First-principles data

crystal & case & functional & remark & size of the quadrupole coupling C_Q of ⁶⁷Zn (mean over 12 sites where that is Zn) [MHz] & size of the quadrupole coupling C_Q of ⁶⁷Zn (lowest of 12 sites where that is Zn) [MHz] & size of the quadrupole coupling C_Q of ⁶⁷Zn (highest of 12 sites where that is Zn) [MHz] & scatter (1σ) of the size of the quadrupole coupling C_Q of ⁶⁷Zn (over 12 sites where that is Zn) [MHz] & size of the quadrupole coupling C_Q of ⁶⁷Zn (mean over the 3 sites where it's bonded to 2 O and 1 H) [MHz] & size of the quadrupole coupling C_Q of ⁶⁷Zn (mean over the 9 sites where it's bonded to 3 O and 1 H) [MHz] \\
\hline
amorphous InGaZnO4 of low density (5.24 g/cm³) & nearest metal to an H on metal at an O vacancy holding one H (charge -1; with two electrons trapped on metals) & HSE06 on r²SCAN geometries & such values missed their lab check; a learned potential made the glass; some sites may ionize in a larger cell; most sites are probably less stable than at charge +1 & 26.3 & 13.8 & 52.8 & 11.6 & 31.1 & 24.7 \\